DFT results

Calculations on LaHfON glass (28.2 at.% La, 10.4 at.% Hf, 57.7 at.% O and 3.7 at.% N) with r2SCAN+rVV10 (remark: a learned potential made the glass) yield an electronic dielectric constant of 4.46 and a static dielectric constant of 24.2.